DFT-r2SCAN predicts that tetragonal NbIr₅Al₄ (P4/mmm) has a R(450 nm) of 43 %, a R(550 nm) of 46 %, a R(633 nm) of 53 % and a R(650 nm) of 53 %. r2SCAN+rVV10 predicts that rhombohedral Sn₃Sb₈ (R3̄m) has a R(450 nm) of 84 %, a R(550 nm) of 84 %, a R(633 nm) of 83 % and a R(650 nm) of 82 %. DFT-r2SCAN gives HfTi2Ta (P4/mmm) a R(450 nm) of 45 %, a R(550 nm) of 40 %, a R(633 nm) of 52 % and a R(650 nm) of 55 %. DFT-r2SCAN gives tetragonal TaRhPt₂ (I4/mmm) a R(450 nm) of 57 %, a R(550 nm) of 52 %, a R(633 nm) of 49 % and a R(650 nm) of 50 %. DFT-r2SCAN gives orthorhombic La₂MgIn (Pmmm) a R(450 nm) of 55 %, a R(550 nm) of 61 %, a R(633 nm) of 61 % and a R(650 nm) of 60 %. DFT-r2SCAN gives Hf3Pt12Au (P4/mmm) a R(450 nm) of 57 %, a R(550 nm) of 60 %, a R(633 nm) of 59 % and a R(650 nm) of 59 %. DFT-r2SCAN gives rhombohedral Rh₄PdPt₂ (R3̄m) a R(450 nm) of 76 %, a R(550 nm) of 80 %, a R(633 nm) of 82 % and a R(650 nm) of 82 %. DFT-r2SCAN gives tetragonal Ba₂Pt₄Ga₃Ge (P4̄m2) a R(450 nm) of 42 %, a R(550 nm) of 65 %, a R(633 nm) of 66 % and a R(650 nm) of 66 %. DFT-r2SCAN predicts that orthorhombic MgIrCuZn (Pmmm) has a R(450 nm) of 50 %, a R(550 nm) of 51 %, a R(633 nm) of 55 % and a R(650 nm) of 56 %. DFT-r2SCAN gives hexagonal PrZn₅ (P6/mmm) a R(450 nm) of 58 %, a R(550 nm) of 56 %, a R(633 nm) of 54 % and a R(650 nm) of 54 %. DFT-r2SCAN predicts that orthorhombic Ba₂CaBiO₅ (Cmc2₁) has a R(450 nm) of 13 %, a R(550 nm) of 12 %, a R(633 nm) of 10 % and a R(650 nm) of 10 %. DFT-r2SCAN predicts that rhombohedral Hf₃O (R3̄c) has a R(450 nm) of 49 %, a R(550 nm) of 45 %, a R(633 nm) of 50 % and a R(650 nm) of 51 %. DFT-r2SCAN gives monoclinic MgAg₈Ga₂ (C2/m) a R(450 nm) of 71 %, a R(550 nm) of 74 %, a R(633 nm) of 76 % and a R(650 nm) of 77 %. DFT-r2SCAN predicts that tetragonal Y₂TaIr₄Ga₃ (P4̄m2) has a R(450 nm) of 50 %, a R(550 nm) of 46 %, a R(633 nm) of 49 % and a R(650 nm) of 50 %. DFT-r2SCAN gives MnZn3 (P63/mmc) a R(450 nm) of 54 %, a R(550 nm) of 48 %, a R(633 nm) of 56 % and a R(650 nm) of 59 %. DFT-r2SCAN predicts that rhombohedral Fe₆CoPt (R3̄m) has a R(450 nm) of 56 %, a R(550 nm) of 57 %, a R(633 nm) of 58 % and a R(650 nm) of 58 %.